Computed values

Task: estimate the r2SCAN+rVV10 result for the (110) surface of CaZn (space group Pm-3m) (20.4 Å film).
Answer: specific surface energy 0.82 J/m²

Q: What does r²SCAN give for the (11-20) surface of Fe3Co2Ni2 (space group R3m, #160) (4.9 Å thin film)?
A: The specific surface energy is 2.35 J/m².